| formula | space group | functional | remark | result |
|---|---|---|---|---|
| Ca8Bi5Te | I-4 | r2SCAN+rVV10 | metallic, and in good metals electrons carry most of the heat | K/G 1.88; longitudinal speed of sound 3.45 km/s; v$_t$ 1.92 km/s; Debye sound velocity v$_D$ 2.14 km/s; θ$_{Debye}$ 202 K; minimal lattice thermal conductivity (k$_{min}$) 0.41 W/(m·K) |
| Cs$_3$ZnI$_5$ | Pnma, orthorhombic | r2SCAN+rVV10 | - | first-neighbor distance r(Zn–I) 2.60 Å; first-neighbor distance r(Cs–I) 3.73 Å |
| CaCo$_2$Si$_2$ | I4/mmm, tetragonal | DFT (r2SCAN) | - | 400–700 nm absorption cross section per volume of a sphere in water in the small-particle limit 18 μm²/μm³; 700–1350 nm absorption cross section per volume of a sphere in water in the small-particle limit 7.7 μm²/μm³ |
| ScCuIn | P-62m, hexagonal | DFT (r2SCAN) | - | g(E$_F$) 0.33 per eV per atom |
| Nb$_2$MoB$_6$ | P6/mmm, hexagonal | DFT (r2SCAN) | - | magnitude of e²qQ/h at the Mo site 0.958 MHz; highest pure quadrupole resonance frequency of molybdenum 0.287 MHz; electric field gradient V$_{zz}$ at B -0.27 ×10²¹ V/m²; η$_Q$(B) 0.62; magnitude of e²qQ/h at the B site 0.266 MHz; highest pure quadrupole resonance frequency of boron 0.141 MHz |
| GaNbO$_4$ | I-4, tetragonal | hybrid DFT (HSE06) | - | theoretical direct band gap 6.62 eV; theoretical E$_{gap}$ with SO coupling 6.62 eV |
| Ba2Ni2Zn | Immm | DFT (r2SCAN) | - | average QTAIM charge of Ba 1.04 e; average QTAIM charge of Ni -0.88 e; average QTAIM charge of Zn -0.32 e |
| CaMgPd2Ga2 | P-3m1 | DFT (r2SCAN) | - | electric field gradient V$_{zz}$ at Ga 6.65 ×10²¹ V/m²; η$_Q$(Ga) 0.00; magnitude of e²qQ/h at the Ga site 27.5 MHz; highest pure quadrupole resonance frequency of gallium 13.8 MHz |
| Tl$_2$TiBr$_5$Cl | I4mm, tetragonal | r2SCAN+rVV10 | - | DOS effective mass m$_d$* of the conduction band 2.2 mₑ; conduction-band effective DOS at 300 K 7.9e+19 cm⁻³; spacing of the two lowest CBs 0.02 eV; m$_h$* 1.2 mₑ; DOS effective mass m*$_{DOS}$ (holes) 3.5 mₑ; effective valence band density of states (300 K) 1.7e+20 cm⁻³ |
| C$_8$H$_{20}$NiO$_8$ | P-1, triclinic | r2SCAN+rVV10 | - | compression modulus 26 GPa |
| Sc2NiP | Amm2 | DFT (r2SCAN) | - | g(E$_F$) 0.48 per eV per atom |
| Rh$_2$AuAl$_8$ | C2/m, monoclinic | DFT (r2SCAN) | - | resistivity–mean free path product along the worst axis 37.5 ×10⁻¹⁶ Ω m² |